1. interstitially incorporated Ir in amorphous WO3, +3 charge state, average over supercells: DFT-r2SCAN (remark: a learned potential made the glass; a saddle is unconfirmed) Bader charge of Ir at the highest-energy point of the migration path 1.38 e, net spin moment at the migration saddle point 1 μB, shortest interatomic distance to Ir at the migration transition state 1.80 Å, network deformation energy of the glass in the activated state of the diffusion hop 6.54 eV
2. zinc-blende GaP, complex formed by Si on the Ga site and the Ga vacancy (SiGa–VGa), charge -1, spin 1/2, about C1 symmetry, nucleus: P with 3 Ga at 2.32 to 2.34 Å, 3.6 Å from the atom with the most spin: PBEsol on HSE06 geometries (remark: the isotropic part lacks core polarization; in a test radical the isotropic part was over 25% off the all-electron value) ³¹P isotropic hyperfine interaction a_iso 177 MHz, ³¹P dipolar HFC A_dip (A∥ = A_iso + 2A_dip) 32.1 MHz
3. vapor-phase conversion of Ti(CH3)Cl3 and AlI3 into Ti(CH3)Cl2I and AlClI2 by exchange of ligands: PBE0-D3(BJ)//ωB97X-D3(BJ) (remark: not checked against measurements) enthalpy change from reactants to products at 298 K 5.4 kJ/mol
4. uncovered Cu(100) substrate, one impact of a neutral 25 eV Ar atom, normal incidence, impact parameters 0.95 Å and 1.75 Å to two topmost Cu atoms, T = 0 K, at maximum force on the projectile: RPBE on r2SCAN geometries (remark: not checked against measurements; one trajectory, not a mean) E_pot relative to the resting slab plus the isolated projectile 13.10 eV
5. beta-Ga2O3 in C2/m, Cd on the Ga site (CdGa), charge 0, spin 1/2, on the Ga site with 6 O at a mean 2.00 Å, about C1 symmetry, nucleus: Cd with 6 O at 2.11 to 2.26 Å, part of the defect, 2.17 Å from the atom with the most spin: r2SCAN on HSE06 geometries (remark: the isotropic part lacks core polarization) Fermi contact coupling constant of ¹¹¹Cd 330 MHz, b(¹¹¹Cd) [A∥ = a + 2b] -55.3 MHz
6. EtOH adsorbed on α-cristobalite SiO2(101) with 4.9 OCH3 per nm², non-dissociative adsorption, θ = 0.61 nm⁻²: rev-vdW-DF2//r2SCAN+rVV10 (remark: not checked against measurements; distant slab atoms move, so it may depend on the cell's size) adsorption energy, negative when adsorption is favourable -0.44 eV
7. Pmc2₁ MgZnO2 with an Mo-for-Zn substitution level of 3.12% (6.6×10²⁰ cm⁻³), ordered alloy, periodic array of neutral dopants, at the undoped r2SCAN lattice, site symmetry 1: DFT-r2SCAN (remark: not checked against measurements; another form is close in energy, and other methods may prefer it) avg. NN bond length at the Mo atom 2.062 Å, minimum nearest-neighbor bond length d_min of Mo 1.998 Å, maximum nearest-neighbor (NN) distance d_max of Mo 2.124 Å, displacement of the Mo atom from its ideal lattice site 0.41 Å, net magnetic moment per dopant 2.99 μB, mean NN distance dNN of the replaced atom (undoped host) 1.982 Å
8. rhombohedral Bi2Se3, Ti on the Bi site (TiBi): DFT-HSE06 (remark: this method missed its lab check on levels) zero-phonon line energy E_ZPL for capture of a hole by the defect with charge 0 0.54 eV, lattice relaxation energy for hole capture by the 0 charge state 0.29 eV, ⟨ħω⟩ (h⁺ capture, initial q = 0) 20 meV, lower-bound Huang-Rhys factor for capture of a hole by the defect with charge 0 14.8, classical barrier ΔEb for non-radiative hole capture in the 0 charge state 0.05 eV
9. amorphous ternary oxide containing gallium and zinc in a mole ratio of 2 to 1, O atom (bonded to 2 Ga and 1 Zn; 3.95 Å from the defect) at interstitial H (charge -1; as H on metal; nearest metals Ga at 1.5 Å, Zn at 2.2 Å, Ga at 2.7 Å, Ga at 3.2 Å and Zn at 3.7 Å): DFT-r2SCAN (remark: such values missed their lab check; a learned potential made the glass; usually not the lowest form at this charge) C_Q (e²qQ/h) of ¹⁷O -4.99 MHz, electric-field-gradient (EFG) asymmetry η 0.85
10. Ru(10-10) with 1.1×10¹⁴ cm⁻² O adsorbed on the terrace, etch step *Ru + *O → RuO(g) (the Ru is an adatom, and takes O from the terrace), simulation cell with a 0.92 nm² cross-section parallel to the surface: r2SCAN+rVV10 (remark: not checked against measurements; a structure isn't fully relaxed; its electronic state is in doubt; r2SCAN+rVV10's magnetism here may be an artefact; the open-shell product is less sure) energy of the desorbed gaseous product relative to its adsorbed state 6.16 eV
11. (Fe_MoV_Te) pair in suspended monolayer 2H-MoTe2: r2SCAN+rVV10 (remark: a lower bound, as the guest's own compounds aren't counted; not checked against measurements) neutral defect formation energy (Mo-rich, Fe from bcc Fe) 3.10 eV, neutral defect formation energy (Te-rich, Fe from bcc Fe) 2.77 eV
12. bare Mo(110), band of the Al-C stretch of CH3 bonded to Al (one mode per cell) at the reacting site after the step AlMe3 → AlMe2* + Me*, 1.1 nm² cell: rev-vdW-DF2 (remark: not checked against measurements; the product may have lower forms) out-of-plane IR intensity per cell 13 km/mol
13. rhombohedral AlLaO3, complex formed by N on the O site and the La vacancy (NO–VLa), charge +1, C1 symmetry, local vibrational mode: the 2nd highest of 2 found about its light atoms, an asymmetric O-N-O stretch: HSE06 at r2SCAN's lattice (remark: its lab check passed, but had no case like this) mode frequency (harmonic) 965 cm-1
14. N on O's site in a stack of monoclinic HfO2(001) between TiN(111) electrodes, site in the monoclinic-phase HfO2 film with 3 Hf bonds, 8.4 Å from the electrode's outermost plane at interface 1, 6.3×10¹³ cm⁻²: DFT-r2SCAN (remark: one site in one model) number of electrons the electrode gains from the defect, from Bader analysis 0.00, nearest-neighbour distance of the N atom (N–Hf) 1.980 Å, charge state of the N atom by Bader charge partitioning -1.66 e
15. MgAl2O4 spinel in Fd-3m, interstitial Pd, with the pure elements as reservoirs: rev-vdW-DF2 with HSE06 band edges (remark: a lower state may be missing; not checked against measurements) defect formation energy at mid-gap 7.37 eV, favored charge state for the Fermi level at the gap center 1 e
16. cubic Y2O3 in Ia-3, complex formed by Zr on the Y site and Zr on the Y site (ZrY–ZrY), energetically preferred configuration in each charge state: DD-r2SCAN (remark: not checked against measurements) ΔV_rel (q = -1, EF = EV) -5.5 Å3, relaxation volume in charge state -1 with the Fermi level at the conduction band minimum -10.2 Å3
17. amorphous ternary oxide containing indium and gallium in a mole ratio of 1 to 2, O atom (bonded to 1 In and 2 Ga at 1.82 to 2.22 Å), sample 6, generated by quenching, no defect introduced: HSE06 on r2SCAN geometries (remark: such values missed their lab check; a learned potential made the glass) C_Q (e²qQ/h) of ¹⁷O 5.21 MHz
18. amorphous InGaZnO4 slab bearing 6.9 OH per square nanometer of surface, band of the Si-Cl stretch of Cl bonded to Si (the lower in wavenumber of 2 such; one mode per cell) at the reacting site after the step O-Si(SiCl3)Cl2* + H2O → O-Si(SiCl3)Cl(OH)* + HCl (earlier: Si2Cl6 binds at O-H and loses Cl as HCl; SiCl3 = trichlorosilyl), cell covering 1.2 square nanometres: r2SCAN+rVV10 (remark: not checked against measurements; one small patch, and a learned potential made the glass; the product may have lower forms) out-of-plane IR intensity per cell 4.9 km/mol
19. rhombohedral HfO2 (111) slab model (space group R3, No. 146, 5 cation layers, no substrate), indexed on a 5.1 × 5.1 × 5.1 Å cell, with 2 × (O replaced by 2 F) on each face per 44 Å² cell, faces named by its polarization as cut: LDA on r2SCAN+rVV10 geometries (remark: not checked against measurements) E(parent bulk) − E(monoclinic P21/c bulk) 182.9 meV per cation
20. gaseous Ga(NMe3), name: (trimethylamine)gallium: binary-encounter-Bethe (BEB) theory on G0W0 levels//ωB97X-D3(BJ) (remark: not checked against measurements) electron ionization (EI) cross-section peak energy 66 eV
21. ZnO in P63mc, nitrogen on the oxygen site at the undissociated basal-plane screw dislocation, Burgers vector 1/3⟨11-20⟩, line along ⟨11-20⟩, core structure: shuffle set, in the middle of a six-membered ring, one defect per 12.9 Å of line: DFT-r2SCAN d_min(N–X) in bulk, X = any neighboring atom, charge state 0 1.95 Å, Lowdin charge of N, bulk defect in charge state 0 -1.40 e, Hirshfeld magnetic moment of N in the bulk in charge state 0 0.48 μB, bulk defect relaxation volume (q = 0) 0.2 Å3
22. amorphous-phase In2O3, O atom (bonded to 4 In; 3.22 Å from the defect) at an O vacancy (charge +2; the missing O was bonded to 3 In; nearest metals In at 2.0 Å, In at 2.1 Å, In at 2.2 Å, In at 3.4 Å and In at 3.6 Å): HSE06 on r2SCAN geometries (remark: such values missed their lab check; a learned potential made the glass; the sign means little, as η is near 1) C_Q (e²qQ/h) of ¹⁷O -2.88 MHz
23. 4H-SiC, Cl on the C site (ClC), 4H polytype, charge +1, on the C site with 4 Si at 1.88 to 1.90 Å, atom: C with 4 Si at 1.82 to 1.91 Å, 3.1 Å from the defect: r2SCAN ΔSCF (remark: such values missed their lab check; the ground state's spin is unsure) ΔEB(C 1s) relative to the same site in the perfect lattice 0.76 eV, C 1s BE shift referenced to the mean over C sites in the pristine host 0.73 eV, initial-state term of ΔEB(C 1s) (defective minus perfect crystal, same site) 0.80 eV, ΔEB(C 1s) due to final-state effects (vs. the same site in the pristine host) -0.04 eV
24. γ-InSe in space group R3m with As on 6.25% of its Se sites, N(As) = 1.1×10²¹ cm⁻³, bulk layered crystal, periodic neutral dopants, site beside 3 In (lower half of its layer, along z), undoped r2SCAN+rVV10 lattice, site symmetry 3m, no SOC: TASK on r2SCAN+rVV10 geometries (remark: the same calculation in HSE06 missed its lab check; another form is close in energy, and other methods may prefer it) calculated doping-induced band gap change between the host-like band edges -0.184 eV
25. a stack of WSe2, MoSe2 and WSe2 (bottom to top) in AbA CaC AcA stacking, sites lettered from the bottom, anions in capitals, strained to a common lattice: optB86b-vdW (remark: not checked against measurements; sensitive to the choice of valence shells) interlayer binding energy per interface 25.11 meV Å⁻²
26. RuTi in Pm-3m, Zr migration by the vacancy mechanism, starting from Zr on Ru's site and a vacancy of Ru, whose lowest pair has Zr moved to Ti's site: DFT-r2SCAN (remark: not checked against measurements; a structure wasn't relaxed in its final electronic state; may not be converged with the cell's size; the host rearranges differently round the pair and the lone vacancy) impurity–vacancy binding energy (positive if attractive) 0.90 eV
27. amorphous ternary oxide containing gallium and zinc in a mole ratio of 5 to 1, H atom (of a hydroxyl; nearest O at 0.970 and 2.37 Å; its O has Ga at 1.91 Å (which has 4 O), Ga at 1.94 Å (5 O)) at interstitial H (charge +1; as a hydroxyl; nearest metals Ga at 2.4 Å, Ga at 2.5 Å, Ga at 2.9 Å, Ga at 3.0 Å and Ga at 3.0 Å): LAK on r2SCAN geometries (remark: such values missed their lab check, which had only other elements; a learned potential made the glass) C_Q(²H) 0.281 MHz, electric-field-gradient (EFG) asymmetry η 0.09
28. rutile TiO2 in P42/mnm, Ru on the Ti site (RuTi), charge -1, spin 1/2, about D2h symmetry, nucleus: Ru with 6 O at 2.00 to 2.05 Å, part of the defect and with the most spin: DD-PBE0 on HSE06 geometries site spin magnetisation (Voronoi-cell integration) 0.798 electrons
29. amorphous In-Ga-Zn-O (In:Ga:Zn = 1:4:1), Ga atom (bonded to 5 O; 3.72 Å from the defect) at an O vacancy holding one H (charge +1; as H on metal; the missing O was bonded to 1 In, 1 Ga and 1 Zn; nearest metals Ga at 1.9 Å, In at 2.2 Å, Zn at 2.2 Å, Ga at 3.4 Å and Ga at 3.6 Å): HSE06 on r2SCAN geometries (remark: such values missed their lab check; a learned potential made the glass) ⁷¹Ga NMR quadrupolar coupling parameter C_Q -8.2 MHz
30. MoBr4* → MoBr3* + Br* on Si-terminated tetragonal MoSi2(112) with 6.5 Br/nm² preadsorbed, 1.24 nm² of surface per periodic cell: rev-vdW-DF2 (remark: this method missed its lab check on clean surfaces' barriers; the layer has a lower arrangement that the search missed; the saddle has no imaginary mode on a rigid slab; the surface itself rearranges; the layer rearranges into a higher form than its reference, and a lower one may exist; getting through the layer probably has a higher barrier) energy of the activated complex relative to the reactant in the gas phase 0.97 eV
31. wurtzite GaN, complex formed by Zn on the Ga site and the Ga vacancy (ZnGa–VGa), charge -1, spin 3/2, about C1 symmetry, nucleus: Ga with 4 N at 1.90 to 1.97 Å, 1.9 Å from the atom with the most spin: DFT-HSE06 CQ(⁶⁹Ga) 14.1 MHz, EFG asymmetry (Vxx − Vyy)/Vzz 0.83, site spin magnetisation (Voronoi-cell integration) -0.004 electrons, spin-up minus spin-down s occupation in the atom's PAW sphere -0.006 electrons, spin-up minus spin-down p occupation in the atom's PAW sphere -0.011 electrons, Nd↑ − Nd↓ in the atom's PAW sphere 0.010 electrons
32. rutile SnO2 in P42/mnm, Al on Sn's site next to F on O's site, charge +1, spin 1/2, about Cs symmetry, nucleus: Sn with 6 O at 2.05 to 2.11 Å, 4.62 Å from the atom with the most spin, mean of 2 alike: DD-PBE0 on HSE06 geometries site spin magnetisation (Voronoi-cell integration) 0.000 electrons